We ran PBEsol on a (100)-oriented surface of Zn2SeTe in Pmn21 (8.3 Å thick) and found that its surface energy is 0.29 J m⁻².
We ran PBEsol on a (010)-oriented surface of HfZrTiN3 in Imm2 (4.4 Å thick) and found that its D(E) averaged from about 0.2 eV below to about 0.2 eV above EF is 0.491 states/eV per atom.
We ran PET-OMAD-S (machine-learned potential) on W4Mo3 in I4/mmm and found that its isotropic shear modulus μ (Hill approximation) is 109.3 GPa, its Young's modulus (Voigt–Reuss–Hill average) is 290.4 GPa, its elastic modulus C11 is 440.3 GPa, its elastic modulus C12 is 202.2 GPa, its elastic modulus C13 is 201.7 GPa and its elastic modulus C33 is 442.0 GPa.
We ran PBE on the (11-20) surface of CdZn3S4 in P3m1 (9.8 Å film) and found that its surface energy is 0.33 J m⁻².
We ran r²SCAN on TaMoSe4 in C2/m (remark: doubtful: it includes the strain energy of another functional's geometry) and found that its formation enthalpy is -0.80 eV/atom.
We ran PBE on a (110)-oriented surface of Fe2CoPd in P4/mmm (7.8 Å thick) and found that its D(E) averaged from about 0.2 eV below to about 0.2 eV above EF is 0.893 states/eV per atom and its highest spin magnetic moment among all atomic sites is 3.008 Bohr magnetons.
When the (001) surface of Mg4ZnO5 in Immm (22.6 Å film) is calculated with HSE06@PBE, the IP is 5.98 eV.
We ran PBE on MgZnSe2 in P-4m2 and found that its calculated widest gap in the density of states around EF is 1.727 eV and its calculated gap between the highest occupied and lowest unoccupied levels is 1.727 eV.